Simulation summary

Compound; Case; Theory; Remark; Result
Zn2SnO4 (P4122):Hf_Sn 12.5%, 1.5×10²¹ cm⁻³; periodic array of neutral dopants, at the undoped r2SCAN lattice, no spin-orbit coupling; LAK on r²SCAN geometries; not checked against measurements; "VBM shift upon doping, with host-core alignment -0.011 eV; spectral weight retained by the valence band edge 99 %; Hf character of the VBM 0.1 %; CBM energy of the doped crystal relative to the pristine CBM, after alignment at the host cores 0.147 eV; Bloch spectral weight of the CB edge 96 %; Hf-projected weight of the conduction-band edge 1.0 %"
0.781 at.% V-substituted Si (Fd-3m, impurity density 3.9×10²⁰ cm⁻³); periodic array of neutral dopants, at the undoped r2SCAN lattice, no spin-orbit coupling; r2SCAN; "not checked against measurements; its carriers are neither clearly free nor bound"; "VBM shift upon doping, with host-core alignment -0.011 eV; spectral weight retained by the valence band edge 87 %; V character of the VBM 9.2 %; exchange splitting of the valence band maximum (minority minus majority spin) 0.090 eV; CBM energy of the doped crystal relative to the pristine CBM, after alignment at the host cores 0.037 eV; Bloch spectral weight of the CB edge 91 %"